First-principles data

CoPtAl₂ (P4/mmm) / PBEsol (remark: doubtful: the cell and its end members may not have kept one structure) / enthalpy of mixing ΔH_mix from the Pm3̄m end members CoAl and PtAl 7.258 meV per atom